Computed values

| Formula | Symmetry | Case | Functional | Remark | Relative energy E$_{rel}$ (reference: Cmmm structure) [meV/atom] |
|---|---|---|---|---|---|
| BiO$_4$Ta | I4$_1$/a | - | MACE-MPA-0 (machine-learned potential) | - | -94.12 |
| VW | R$\bar{3}$m | - | r2SCAN | doubtful: it includes the strain energy of another functional's geometry | 376.0 |
| FeRu | Pm$\bar{3}$m | - | LDA | doubtful: it includes the strain energy of another functional's geometry | -112.6 |
| B2 CoFe | Pm$\bar{3}$m | - | LDA | doubtful: it includes the strain energy of another functional's geometry | -41.18 |
| O$_5$Ta$_2$ | Cmmm | initial symmetry P2/m | PBE | - | 0.00 |